compound & system & method & remark & result \\
\hline
bare Au(111) & ordered monolayer of the carboxylic acid C7H5F9O2 (R-COOH → RCOO* + ½ H2, R = 1H,1H,2H,2H-perfluorohexyl), 2.29 molecules per nm², 1 per cell & rev-vdW-DF2 & this kind of calculation missed its lab check; such changes were mostly too negative; without the herringbone reconstruction & change in work function on coating 0.58 eV \\
clean copper (100) surface & ordered monolayer of the alkyne C12H5F17 (R-C≡CH → RCC* + ½ H2, R = 1H,1H,2H,2H-perfluorodecyl), molecular coverage 3.16 nm⁻², 1 per periodic cell & BEEF-vdW on rev-vdW-DF2 geometries & this kind of calculation missed its lab check; such changes were mostly too negative & change in work function on coating 0.22 eV \\
bare β-Mo2N(001) & ordered monolayer of the carboxylic acid C19H38O2 (R-COOH → RCOO* + ½ H2, R = octadecyl), 5.54 molecules per nm², 1 per cell & rev-vdW-DF2 & this kind of calculation missed its lab check; r2SCAN+rVV10's magnetism here may be an artefact; such changes were mostly too negative & change in work function on coating -1.05 eV \\
clean θ-TaN(0001) (Ta-terminated) & ordered monolayer of the phosphonic acid C12H27O3P (R-PO(OH)2 → RPO3H* + ½ H2, R = dodecyl), molecular coverage 3.36 nm⁻², 1 per periodic cell & r2SCAN+rVV10 on rev-vdW-DF2 geometries & this kind of calculation missed its lab check; such changes were mostly too negative; a packing that reacted further is lower, so the layer may not last & change in work function on coating -3.20 eV \\
clean platinum (111) surface & ordered monolayer of the amine C6H7N (R-NH2 → RNH2*, R = phenyl), molecular coverage 5 nm⁻², 2 per periodic cell & rev-vdW-DF2 & this kind of calculation missed its lab check; such changes were mostly too negative; not every molecule is bonded to the surface & change in work function on coating -2.11 eV \\
bare hexagonal La2O3(0001) & ordered monolayer of the thiol C6H6S (R-SH → RS* + H*, R = phenyl, H* on a surface anion), 2.99 molecules per nm², 2 per cell & r2SCAN+rVV10 on rev-vdW-DF2 geometries & this kind of calculation missed its lab check; such changes were mostly too negative; includes a rearrangement of the surface & change in work function on coating (the step in the vacuum level, with no band bending) 0.29 eV \\
hydroxylated monoclinic HfO2(-111), with 2.3 terminal OH and 2.3 bridging OH per nm² & ordered monolayer of the silanetriol C8H20O3Si (O-H* + R-Si(OH)3 → O-Si(OH)2R* + H2O, R = octyl), 2.29 molecules per nm², 1 per cell & optB88-vdW on rev-vdW-DF2 geometries & this kind of calculation missed its lab check; such changes were mostly too negative; the silanes aren't cross-linked; protons moved, so the layer isn't quite the equation's product; includes a rearrangement of the surface & change in work function on coating (the step in the vacuum level, with no band bending) -1.33 eV \\
bare rutile SnO2(110) & ordered monolayer of the phosphonic acid C6H7O3P (R-PO(OH)2 → RPO3H* + H*, R = phenyl, H* on a surface anion), 3.11 molecules per nm², 2 per cell & r2SCAN+rVV10 on rev-vdW-DF2 geometries & this kind of calculation missed its lab check; sensitive to the slab's thickness; such changes were mostly too negative; a proton has passed between the heads, so the equation gives their average form & change in work function on coating (the step in the vacuum level, with no band bending) -1.83 eV \\
ZrO2(-111) (monoclinic, clean surface) & ordered monolayer of the thiol C7H8S (R-SH → RS* + H*, R = benzyl, H* on a surface anion), molecular coverage 2.25 nm⁻², 1 per periodic cell & r2SCAN+rVV10 on rev-vdW-DF2 geometries & this kind of calculation missed its lab check; such changes were mostly too negative & change in work function on coating (the step in the vacuum level, with no band bending) -0.43 eV \\
pristine (110) surface of rutile TiO2 & ordered monolayer of the thiol C11H24S (R-SH → RS* + H*, R = undecyl, H* on a surface anion), molecular coverage 3.49 nm⁻², 2 per periodic cell & rev-vdW-DF2 & this kind of calculation missed its lab check; sensitive to the slab's thickness; such changes were mostly too negative; protons moved, so the layer isn't quite the equation's product & change in work function on coating (the step in the vacuum level, with no band bending) -1.22 eV \\
clean iridium (111) surface & ordered monolayer of the phosphonic acid C11H23O3P (R-PO(OH)2 → RPO3H* + ½ H2, R = undec-10-enyl), molecular coverage 3.93 nm⁻², 1 per periodic cell & rev-vdW-DF2 & this kind of calculation missed its lab check; such changes were mostly too negative & change in work function on coating -1.86 eV \\
clean nickel (111) surface & ordered monolayer of the phosphonic acid C10H6F17O3P (R-PO(OH)2 → RPO3H* + ½ H2, R = 1H,1H,2H,2H-perfluorodecyl), molecular coverage 3.21 nm⁻², 1 per periodic cell & optB88-vdW on rev-vdW-DF2 geometries & this kind of calculation missed its lab check; such changes were mostly too negative; noisy by about 0.05 eV & change in work function on coating 0.24 eV \\
clean β-Ga2O3(010) & ordered monolayer of the phosphonic acid C12H27O3P (R-PO(OH)2 → RPO3H* + H*, R = dodecyl, H* on a surface anion), molecular coverage 2.91 nm⁻², 2 per periodic cell & BEEF-vdW on rev-vdW-DF2 geometries & this kind of calculation missed its lab check; such changes were mostly too negative; protons moved, so the layer isn't quite the equation's product; includes a rearrangement of the surface & change in work function on coating (the step in the vacuum level, with no band bending) -0.80 eV \\
bare Ru(0001) & ordered monolayer of C6H6O (R-OH → RO* + ½ H2, R = phenyl), 4.54 molecules per nm², 2 per cell & r2SCAN+rVV10 on rev-vdW-DF2 geometries & this kind of calculation missed its lab check; such changes were mostly too negative & change in work function on coating -1.29 eV \\
bare Rh(111) & ordered monolayer of the sulfonic acid C18H38O3S (R-SO3H → RSO3* + ½ H2, R = octadecyl), 4.6 molecules per nm², 2 per cell & rev-vdW-DF2 & this kind of calculation missed its lab check; such changes were mostly too negative & change in work function on coating -1.39 eV \\
hydroxylated wurtzite ZnO(0001), with 5.6 bridging OH per nm² & ordered monolayer of the silanetriol C12H28O3Si (O-H* + R-Si(OH)3 → O-Si(OH)2R* + H2O, R = dodecyl), molecular coverage 3.7 nm⁻², 2 per periodic cell & BEEF-vdW on rev-vdW-DF2 geometries & this kind of calculation missed its lab check; the polar slab has an unscreened field; such changes were mostly too negative; the silanes aren't cross-linked; protons moved, so the layer isn't quite the equation's product; includes a rearrangement of the surface & change in work function on coating (the step in the vacuum level, with no band bending) 1.75 eV \\
bare CoSi2(111), ending in a Si-Co-Si trilayer & ordered monolayer of the carboxylic acid C11H5F17O2 (R-COOH → RCOO* + ½ H2, R = 1H,1H,2H,2H-perfluorodecyl), molecular coverage 2.34 nm⁻², 2 per periodic cell & optB88-vdW on rev-vdW-DF2 geometries & this kind of calculation missed its lab check; such changes were mostly too negative; noisy by about 0.05 eV & change in work function on coating -1.07 eV \\
bare Nb(110) & ordered monolayer of the thiol C10H5F17S (R-SH → RS* + ½ H2, R = 1H,1H,2H,2H-perfluorodecyl), 3.72 molecules per nm², 2 per cell & optB88-vdW on rev-vdW-DF2 geometries & this kind of calculation missed its lab check; such changes were mostly too negative; noisy by about 0.05 eV & change in work function on coating 0.19 eV \\
clean silver (111) surface & ordered monolayer of the alcohol C8H18O (R-OH → RO* + ½ H2, R = octyl), molecular coverage 4.63 nm⁻², 1 per periodic cell & BEEF-vdW on rev-vdW-DF2 geometries & this kind of calculation missed its lab check; such changes were mostly too negative & change in work function on coating -0.67 eV \\
bare ZrN(100) surface & ordered monolayer of the phosphonic acid C8H19O3P (R-PO(OH)2 → RPO3H* + ½ H2, R = octyl), molecular coverage 4.77 nm⁻², 1 per periodic cell & optB88-vdW on rev-vdW-DF2 geometries & this kind of calculation missed its lab check; such changes were mostly too negative; noisy by about 0.05 eV & change in work function on coating 0.23 eV \\
bare AlN(10-10) surface & ordered monolayer of the phosphonic acid C11H25O3P (R-PO(OH)2 → RPO3H* + H*, R = undecyl, H* on a surface anion), molecular coverage 3.24 nm⁻², 1 per periodic cell & r2SCAN+rVV10 on rev-vdW-DF2 geometries & this kind of calculation missed its lab check; such changes were mostly too negative; protons moved, so the layer isn't quite the equation's product & change in work function on coating (the step in the vacuum level, with no band bending) 0.81 eV \\
clean cobalt (0001) surface & ordered monolayer of the phosphonic acid C10H6F17O3P (R-PO(OH)2 → RPO3H* + ½ H2, R = 1H,1H,2H,2H-perfluorodecyl), molecular coverage 3.17 nm⁻², 1 per periodic cell & rev-vdW-DF2 & this kind of calculation missed its lab check; such changes were mostly too negative & change in work function on coating 0.00 eV \\
α-Al2O3(0001) hydroxylated to 15.3 bridge-bonded OH per nm² & ordered monolayer of the silanetriol C6H3F5O3Si (O-H* + R-Si(OH)3 → O-Si(OH)2R* + H2O, R = pentafluorophenyl), molecular coverage 3.41 nm⁻², 2 per periodic cell & r2SCAN+rVV10 on rev-vdW-DF2 geometries & this kind of calculation missed its lab check; such changes were mostly too negative; the silanes aren't cross-linked & change in work function on coating (the step in the vacuum level, with no band bending) 1.87 eV \\
clean rhenium (0001) surface & ordered monolayer of the thiol C6H6S (R-SH → RS* + ½ H2, R = phenyl), molecular coverage 5.08 nm⁻², 2 per periodic cell & optB88-vdW on rev-vdW-DF2 geometries & this kind of calculation missed its lab check; such changes were mostly too negative; noisy by about 0.05 eV & change in work function on coating -1.98 eV \\
bare NiAl(110) surface & ordered monolayer of the phosphonic acid C12H27O3P (R-PO(OH)2 → RPO3* + H2, R = dodecyl), molecular coverage 4.33 nm⁻², 1 per periodic cell & rev-vdW-DF2 & this kind of calculation missed its lab check; such changes were mostly too negative & change in work function on coating -2.05 eV \\
clean tungsten (110) surface & ordered monolayer of the carboxylic acid C13H23F3O2 (R-COOH → RCOO* + ½ H2, R = 12,12,12-trifluorododecyl), molecular coverage 4.04 nm⁻², 2 per periodic cell & r2SCAN+rVV10 on rev-vdW-DF2 geometries & this kind of calculation missed its lab check; such changes were mostly too negative; a carboxylate has bent over, and binds through its carbon too & change in work function on coating -0.62 eV \\
bare GaN(10-10) & ordered monolayer of the phosphonic acid C12H27O3P (R-PO(OH)2 → RPO3H* + H*, R = dodecyl, H* on a surface anion), 2.43 molecules per nm², 2 per cell & optB88-vdW on rev-vdW-DF2 geometries & this kind of calculation missed its lab check; such changes were mostly too negative; protons moved, so the layer isn't quite the equation's product & change in work function on coating (the step in the vacuum level, with no band bending) 0.62 eV \\
clean molybdenum (110) surface & ordered monolayer of the alcohol C8H18O (R-OH → RO* + ½ H2, R = octyl), molecular coverage 4.77 nm⁻², 1 per periodic cell & optB88-vdW on rev-vdW-DF2 geometries & this kind of calculation missed its lab check; such changes were mostly too negative; noisy by about 0.05 eV & change in work function on coating -2.08 eV \\
bare RuAl(110) surface & ordered monolayer of the alkyne C12H5F17 (R-C≡CH → RCC* + ½ H2, R = 1H,1H,2H,2H-perfluorodecyl), molecular coverage 2.28 nm⁻², 2 per periodic cell & optB88-vdW on rev-vdW-DF2 geometries & this kind of calculation missed its lab check; r2SCAN+rVV10's magnetism here may be an artefact; such changes were mostly too negative; noisy by about 0.05 eV & change in work function on coating -0.02 eV \\
bare TiN(100) surface & ordered monolayer of the phosphonic acid C7H9O3P (R-PO(OH)2 → RPO3H* + ½ H2, R = benzyl), molecular coverage 4.48 nm⁻², 2 per periodic cell & r2SCAN+rVV10 on rev-vdW-DF2 geometries & this kind of calculation missed its lab check; such changes were mostly too negative & change in work function on coating 0.74 eV \\
clean aluminum (111) surface & ordered monolayer of the sulfonic acid C6H6O3S (R-SO3H → RSO3* + ½ H2, R = phenyl), molecular coverage 4.15 nm⁻², 2 per periodic cell & BEEF-vdW on rev-vdW-DF2 geometries & this kind of calculation missed its lab check; such changes were mostly too negative; a thicker slab binds a little more weakly & change in work function on coating -1.64 eV \\
diamond(111), with one H on each top C atom & ordered monolayer of the alkyne C14H26 (C-H* + R-C≡CH → C-CH=CHR*, R = dodecyl), 3.65 molecules per nm², 1 per cell & rev-vdW-DF2 & this kind of calculation missed its lab check; such changes were mostly too negative & change in work function on coating (the step in the vacuum level, with no band bending) -0.48 eV \\